a Ga DB (N_3 back-bonds) with added F near the Al₂SiO₅/GaN(0001) interface (interface 1 (Al₂SiO₅ on Ga-polar GaN(0001)), 0.8 Å into the GaN) was studied in r²SCAN (remark: one site in one model; the site was built around H, so may be tight; a lower structure may be missing; the passivant also bonds to other atoms; not checked against measurements), where its binding energy (positive if bound) relative to interstitial F 5.1 Å into the GaN (Fermi level at the VBM of GaN) equals 3.60 eV.